Computed values

W2Cu5Pt7Ni2 in I-42m by r²SCAN -> calculated band gap 0.0 eV
Pt4TiS4Se6 in P3m1, No. 156 by HSE06+D3(BJ) -> density of states within about 0.4 eV of the Fermi energy 0.100 states/eV per atom
Co2Ga2Sn in P-3m1, (0001) surface, 14.6 Å film by r²SCAN -> work function φ 4.8 eV
Zr2Si in I4/mcm, No. 140, Na dopant on a Si site, 25% Na by WC -> density of states within about 0.4 eV of the Fermi energy 0.789 states/eV per atom
In4HfMg3 in C2/m, No. 12, Sn dopant on an In site, 1 in 16 by HSE06 -> density of states within about 0.4 eV of the Fermi energy 0.401 states/eV per atom
paraelectric Al2BaO4, Fe dopant on an Al site, 25% Fe by TPSS -> total spin moment m_s of the cell 5 μ_B, largest local magnetic moment (spin contribution) 3.570 μ_B
Ge3Te4 in C2/m, No. 12 by r²SCAN -> volume 28 Å³ per atom
V3Ag2S6Se in P-62m, No. 189, (10-10) face, 14.1 Å film by HSE06 -> density of states within about 0.2 eV of the Fermi energy 0.179 states/eV per atom
Ba2AgSbO6 in I4/m, (100) surface, 8.4 Å film by GGA-PBEsol -> specific surface energy 1.0 J m⁻²
Pb2Na2S3 in P-1, No. 2, In dopant on a Pb site, 1 in 10 by MS-B86bl (remark: doubtful: it includes the strain energy of another functional's geometry) -> substitution energy E_sub 0.7 eV
WCa3N3 in P6_3/m, No. 176, (0001) face, 7.5 Å film by HSE06 -> calculated band gap 0.0 eV
Cr2Ti2CN3 in R-3m, No. 166, neutral missing Cr atom, 32-atom cell, from the pure elements by HSE06 (remark: doubtful: it includes the strain energy of another functional's geometry) -> energy of formation 2.7 eV
SiGe in Pnnm, No. 58, As dopant on a Ge site, 1 in 16 by r²SCAN -> substitution energy E_sub 0.7 eV
Co4Mn4Si3Ge in Pm, No. 6 by GGA-PBEsol -> volume 12 Å³ per atom
ThSrK2Se4 in P2/m, No. 10, neutral missing Se atom (next to 3 K, 1 Sr and 2 Th), 32-atom cell, from the pure elements by HSE06 -> energy of formation 5.0 eV
Sc2SbTe in R3m, No. 160, (11-20) face, 6.0 Å film by r²SCAN -> work function φ 3.9 eV
Ta2Cr2O11 in R-3m, sheet, 1 layer by r2SCAN+D3(BJ) -> cleavage energy 0.4 J m⁻²
Al5IrTi in P4/mmm, No. 123, neutral missing Al atom (12-fold site), 28-atom cell by r²SCAN -> mean outward displacement of first-shell atoms from the defect site -0.013 Å, largest displacement magnitude among host-lattice atoms 0.112 Å
HfZr2S3Se3, sheet by mTASK (remark: doubtful) -> VBM depth below vacuum 6.2 eV
GaInRh4La4 in C2/m, No. 12 by GGA-PBEsol -> volume 22 Å³ per atom
Cu2MgP2O8 in C2, No. 5, neutral missing Cu atom (site 1 of 2), 52-atom cell by r²SCAN -> largest local magnetic moment (spin contribution) 0.841 μ_B
Au2YMg in P4/mmm, No. 123 by HSE12 -> density of states within about 0.4 eV of the Fermi energy 0.363 states/eV per atom
Pd3HfTe7Se in P3m1, No. 156, P dopant on a Te site (site 2 of 7), 1 in 21 by optB88-vdW (remark: doubtful: it includes the strain energy of another functional's geometry) -> substitution energy E_sub 0.7 eV
BiZrHf in Pnma, No. 62, (001) face, 14.2 Å film by HSE06 (remark: doubtful: it includes the strain energy of another functional's geometry) -> specific surface energy 1.5 J m⁻²
IrScBaO6 in P312, No. 149 by GGA-PBEsol -> volume 15 Å³ per atom
CaSrNI in R-3m, No. 166, (11-20) face, 7.7 Å film by r2SCAN+D3(BJ)-ATM+SOC (remark: doubtful: it includes the strain energy of another functional's geometry) -> specific surface energy 0.6 J m⁻²
Co5Mn in P4/mmm, No. 123 by MEAM (force field) -> wavenumber of the lowest-lying optical phonon at the Brillouin zone centre (negative if imaginary) 95.84 cm-1
In2GaAlP4 in Pc, neutral In-on-Al antisite, 32-atom cell, from the pure elements by r2SCAN+D3(BJ)-ATM -> energy of formation 0.6 eV
CuLaSO in R3m, No. 160 by TASK -> absorption edge at α = 10 μm⁻¹ 3.582 eV, reflectance at 589 nm 14.49 %, real part of the complex refractive index at 589 nm 2.229, extinction coefficient at 589 nm 0.000, real part of the complex refractive index at 193 nm 2.301, extinction coefficient at 193 nm 1.030
Co3Si3Ge in Cm, No. 8 by GGA-PBEsol -> density of states within about 0.4 eV of the Fermi energy 0.753 states/eV per atom, max. Γ phonon freq. (computed cell) 411.5 cm-1
VCsI3 in P6_3/mmc, No. 194, (10-10) face, 20.7 Å film by r²SCAN (remark: not the ground state) -> specific surface energy 0.1 J m⁻²
monoclinic La2SiO5, Hf dopant on a La site (7-fold site), 1 in 8 by AM05 (remark: doubtful: it includes the strain energy of another functional's geometry) -> substitution energy E_sub 2.5 eV